According to r2SCAN+rVV10, ZrVS3Se [Pm] (+1.5% uniaxial deformation along [010]) has a density of states within about 0.2 eV of the Fermi level of 0.316 states/eV per atom, a spin polarisation near the Fermi level of 81.62 % and a largest spin moment on one atom of 1.316 μB. At the LDA (VWN) level, NbMoPt6 [P4/mmm] (biaxially strained by -1% in the (001) plane) shows a density of states within about 0.2 eV of the Fermi level of 1.377 states/eV per atom, a spin polarisation near the Fermi level of 6.97 % and a largest spin moment on one atom of 0.549 μB.